Simulation summary

According to HSE06, interstitial Ge in diamond cubic Si [Fd-3m] (charge +1, spin 1/2, about C3v symmetry, nucleus: Si with 4 Si at 2.36 Å, 6.75 Å from the atom with the most spin) (remark: this charge is never the stable one; probably depends on the cell's size; the isotropic part lacks core polarization) has a principal ²⁹Si hyperfine value (smallest in size) of -11.5 MHz, a principal ²⁹Si hyperfine value (middle in size) of -11.5 MHz and a principal ²⁹Si hyperfine value (largest in size) of -12.7 MHz. According to HSE06, an interstitial hydrogen atom in β-Si3N4 (charge 0, spin 1/2, about C3h symmetry, nucleus: Si with 4 N at 1.73 to 1.74 Å, 2.68 Å from the atom with the most spin, mean of 3 alike) (remark: this charge is never the stable one; the isotropic part lacks core polarization) has a principal ²⁹Si hyperfine value (smallest in size) of -1.89 MHz, a principal ²⁹Si hyperfine value (middle in size) of -2.03 MHz and a principal ²⁹Si hyperfine value (largest in size) of -3.42 MHz.